With r2SCAN+rVV10 and r2SCAN, we obtain for ZnIn₂S₄ (R3m) an average high-frequency dielectric constant ε∞ of 6.87. As measured, ZnIn2S4 (phase not stated) has an electronic permittivity of 6 (in the basal plane, 300 K, uniaxial (non-spinel) modification, infrared).
Calculations on holes in K2SnAs2S6 (P-3) with HSE06 + spin-orbit coupling yield a S at carrier concentration 1e+18 cm⁻³ and T = 300 K of 709 uV/K, a S at carrier concentration 1e+19 cm⁻³ and T = 300 K of 511 uV/K, a S at carrier concentration 1e+20 cm⁻³ and T = 300 K of 313 uV/K and a S at carrier concentration 1e+21 cm⁻³ and T = 300 K of 119 uV/K.
Calculations on p-type carriers in HfGe₂O₆ (C2/c) with HSE06 + spin-orbit coupling yield a S at carrier concentration 1e+18 cm⁻³ and T = 600 K of 783 uV/K, a S at carrier concentration 1e+19 cm⁻³ and T = 600 K of 585 uV/K, a S at carrier concentration 1e+20 cm⁻³ and T = 600 K of 387 uV/K and a S at carrier concentration 1e+21 cm⁻³ and T = 600 K of 194 uV/K.
With r2SCAN + spin-orbit coupling, we obtain for p-type carriers in Cs₃AlGe₂O₇ (C2/c) (remark: The holes are so heavy that they may hop rather than move in bands, which the calculation assumes) a S at carrier concentration 1e+18 cm⁻³ and T = 600 K of 820 uV/K, a S at carrier concentration 1e+19 cm⁻³ and T = 600 K of 621 uV/K, a S at carrier concentration 1e+20 cm⁻³ and T = 600 K of 423 uV/K and a S at carrier concentration 1e+21 cm⁻³ and T = 600 K of 223 uV/K.
Calculations on Li₂MgBr₄ (Cmmm) with r2SCAN yield a vibrational Helmholtz free energy at 50 K of 26 meV atom⁻¹, a vibrational Helmholtz free energy at 100 K of 21 meV atom⁻¹, a vibrational Helmholtz free energy at 200 K of -1 meV atom⁻¹, a vibrational Helmholtz free energy at 298 K of -35 meV atom⁻¹, a vibrational Helmholtz free energy at 600 K of -182 meV atom⁻¹ and a vibrational Helmholtz free energy at 1000 K of -437 meV atom⁻¹.
With r2SCAN, we obtain for Ba₂WMoO₈ (I4̄) (remark: without LO-TO splitting) a highest phonon wavenumber at q = 0 (without LO–TO splitting) of 939 1/cm.
With r2SCAN+U, we obtain for Cs₃Mo₄O₄(PO₄)₃ (P1) a vibrational Helmholtz free energy at 50 K of 76 meV atom⁻¹, a vibrational Helmholtz free energy at 100 K of 73 meV atom⁻¹, a vibrational Helmholtz free energy at 200 K of 60 meV atom⁻¹, a vibrational Helmholtz free energy at 298 K of 41 meV atom⁻¹, a vibrational Helmholtz free energy at 600 K of -53 meV atom⁻¹ and a vibrational Helmholtz free energy at 1000 K of -230 meV atom⁻¹.
With r2SCAN, we obtain for CaCu4P2 (P42/mnm) a nearest-neighbour Cu–P distance of 2.36 Å and a nearest-neighbour Ca–P distance of 2.88 Å.